First-principles data

MgLa3AlS7 [P63], Cl substituting for S (site 3 of 3), 1 in 14 by hybrid DFT (HSE06) -> calculated largest eigenvalue gap in the neighborhood of the Fermi level 3.085 eV, calculated HOMO-LUMO gap 0.000 eV
monoclinic WO3 [P2_1/c, #14] by r2SCAN+rVV10 -> formation energy from the elements -2.33 eV/atom; vs observed: formation enthalpy -842.91 kJ/mol, or -2.184 eV/atom (single crystal, 298.15 K, bomb calorimetry)
Ag [Fm-3m, #225] by r2SCAN+SOC -> density of electronic states g(E) within roughly 0.4 eV on either side of the Fermi level 0.283 states/eV per atom
RbFr4Br5 [Immm, #71], (010) facet, 10.9 Å slab by hybrid DFT (HSE06) -> IP 6.33 eV
MoVNb2 [F-43m, #216], (110) facet, 8.9 Å slab by HSEsol (remark: doubtful: it includes the strain energy of another functional's geometry) -> surface energy 2.65 J m-2
SnIn5Au3, (010)-cut slab, ~14 Å thick ({110} of the parent cubic lattice) by BEEF-vdW -> calculated VBM–CBM gap 0.00 eV
CuGaAl [P4/nmm], (100) surface, 22.4 Å film by BEEF-vdW -> density of electronic states g(E) within roughly 0.2 eV on either side of the Fermi level 0.353 states/eV per atom
AlW4Se8 [F-43m, #216], Cl at the Se position (4-fold site), 1 of 16 replaced by hybrid DFT (HSE06) -> ΔE_sub 0.16 eV